When monoclinic Ni3Sn2Bi2 in C2/m, No. 12 is calculated with PET-OMat-S (machine-learned potential), the formation energy is -0.07 eV/atom.
We ran PET-OMat-S (machine-learned potential) on rock salt ScN and found that its formation energy is -1.97 eV/atom. As measured, it has a formation enthalpy of -285 kJ/mol (298 K).
We ran PBE on orthorhombic Rb7CrAs4 in Pmn21, No. 31 and found that its formation energy is -0.27 eV/atom.
We ran PBEsol on Ta3Nb3Ga2 in Pmm2 and found that its formation energy is -0.16 eV/atom.
We ran WC on Heusler VFe2Sn (remark: not the ground state; doubtful: it includes the strain energy of another functional's geometry) and found that its formation energy is -0.07 eV/atom.
When orthorhombic MgZnSi4O10 in Amm2, No. 38 is calculated with PBE, the formation energy is -2.37 eV/atom.
We ran PBEsol on rhombohedral Mn2PI in R-3m, No. 166 (remark: not the ground state) and found that its formation energy is -0.16 eV/atom.
When hexagonal TaSiC2 in P63mc, No. 186 is calculated with PBE, the formation energy is 0.07 eV/atom.
We ran PET-OMat-S (machine-learned potential) on Ru6GeAs in R-3m and found that its formation energy is 0.19 eV/atom.
When W3Hf4MoSi8 in Pm is calculated with PBEsol, the formation energy is -0.43 eV/atom.
When monoclinic Zr3Ti3C2N4 in Cm, No. 8 is calculated with PBEsol, the formation energy is -1.59 eV/atom.
When monoclinic KLiTaNbO6 in C2, No. 5 is calculated with r2SCAN (remark: doubtful: it includes the strain energy of another functional's geometry), the formation energy is -2.77 eV/atom.
When CdHgZn2Te4 in Cm is calculated with PBEsol (remark: doubtful: it includes the strain energy of another functional's geometry), the formation energy is -0.43 eV/atom.
We ran PW91 on trigonal ordered In0.125Ga0.875P in P3m1, No. 156 (remark: doubtful: it includes the strain energy of another functional's geometry) and found that its formation energy is -0.34 eV/atom.
When orthorhombic ordered Ge0.875Si0.125 in Amm2, No. 38 is calculated with PBE, the formation energy is 0.01 eV/atom.
When triclinic ordered Sn0.125Ge0.125Si0.75 in P1, No. 1 (P1 order with 56% unlike pairs) is calculated with PBE, the formation energy is 0.09 eV/atom.
When rhombohedral Bi4Te2Se in R-3m, No. 166 is calculated with PBE+D3 (remark: doubtful: it includes the strain energy of another functional's geometry), the formation energy is -0.21 eV/atom.
When trigonal InGa3TeSe3 in P3m1, No. 156 is calculated with PBEsol+D3(BJ) (remark: doubtful: it includes the strain energy of another functional's geometry), the formation energy is -0.41 eV/atom.
We ran PET-OMat-S (machine-learned potential) on Ta3Zr2CrN6 in P3m1 and found that its formation energy is -1.00 eV/atom.
We ran PBEsol on rhombohedral Zn7S4Se3 in R3m, No. 160 (R3m order with 43% unlike pairs) and found that its formation energy is -0.74 eV/atom.
When kieserite (MgH2SO5) is calculated with PBEsol, the formation energy is -1.77 eV/atom. In experiments on it, the formation enthalpy is -382.9 kcal/mol (298 K, crystalline).
When monoclinic ordered GaSe0.25S0.75 in Pm, No. 6 is calculated with SevenNet-l3i5 (machine-learned potential), the formation energy is -0.57 eV/atom.
We ran LDA on trigonal ordered Sn1.5Si0.5C in P3m1, No. 156 (remark: doubtful: it includes the strain energy of another functional's geometry) and found that its formation energy is 0.45 eV/atom.
When rhombohedral Ti2NbN2 in R3m, No. 160 is calculated with PET-OMAD-S (machine-learned potential), the formation energy is -1.53 eV/atom.